Simulation summary

PET-MAD-S 1.6 (machine-learned potential) predicts that C15 Pd₂Sr (on the lattice of CaPd2) has a compression modulus of 115 GPa.

rigid-ion Morse (force field) predicts that rhombohedral nickel(II) stannate (NiSnO₃) in R3c, No. 161 has a compression modulus of 187 GPa.